First-principles data

- Si: silicon with 2 Sb added and 1 Si removed, in charge state +1, structure 360ca5: PBEsol E − E_start 0.05 eV
- HfO2: polar orthorhombic HfO2 with 1 N and 3 H added, and 1 O removed, in charge state −1, structure 2386d2: PBEsol E − E_start -0.97 eV